formula; symmetry; case; observed; functional; remark; result
Sc2TiSnN; P4/mmm; -; -; DFT (PBEsol); -; ΔE_f -1.19 eV/atom
hexagonal WN2 (tungsten dinitride); P6422; (10-11) facet, 11.9 Å thick; -; HISS; -; calculated E_g^dir 0.886 eV
hexagonal GST-147; -; Cd substitutional on Sb (CdSb) (site 1 of 2), 1 in every 16 substituted; GeSb4Te7 (amorphous): optical gap = 0.5 eV (film, optical transmission); hybrid DFT (HSE06); -; "calculated largest eigenvalue gap in the neighborhood of the Fermi level 0.592 eV; calculated occupied-unoccupied gap 0.000 eV"
BaCaCd; P21/m; -; -; hybrid DFT (HSE06); -; calculated band-gap energy 0.00 eV
rhombohedral Cu2 La1 Ni1; R3m; neutral missing Cu atom (VCu) (6-fold site), 32-atom supercell, elemental reference states; -; MACE-MPA-0 (machine-learned potential); -; E_f 1.32 eV
monoclinic As2 Ga6 P1 Sb3; C2; -; -; PET-OMat-S (machine-learned potential); -; "longitudinal sound velocity v_l (polycrystalline) 4.388 km/s; polycrystalline transverse sound velocity 2.583 km/s; elastic Debye temperature θ_D 286.6 K"
orthorhombic Al1 Au1 La1(100) slab; Imm2; 4.6 Å thick; -; DFT (r2SCAN); -; "avg. NN distance r_NN 2.783 Å; separation of the film's two opposite outermost atomic planes 2.632 Å; shortest nearest-neighbor distance 2.607 Å"
Zr5TaZn4; P4/mmm; (110) surface, 4.7 Å film; -; BEEF-vdW; doubtful: it includes the strain energy of another functional's geometry; surface energy σ 1.73 J/m2